{"formula": "low-density amorphous InGaZnO₄ (5.24 g/cm³)", "case": "In atom (neighbours O at 2.07, 2.07, 2.11, 2.12 and 2.32 Å; nearest metal Zn at 2.96 Å; 5.73 Å from the defect) at an O vacancy holding one H (charge 0; as H on metal; the missing O was bonded to 2 In and 2 Zn; nearest metals In at 2.1 Å, Zn at 2.4 Å, In at 2.4 Å, Zn at 2.6 Å and Ga at 4.1 Å)", "xc": "HSE06 on r2SCAN geometries", "remark": "not checked against measurements; a learned potential made the glass; this method's Ga and In couplings were 30 to 70% too small in two measured radicals; the isotropic part lacks core polarization; this form is never the stable one in HSE06", "A_iso(¹¹⁵In) [MHz]": 79.6, "¹¹⁵In HFCC (smallest-magnitude principal component) [MHz]": 77.0, "middle eigenvalue of the In-115 hyperfine matrix (ordered by magnitude) [MHz]": 77.4, "principal ¹¹⁵In hyperfine coupling constant of greatest magnitude [MHz]": 84.6}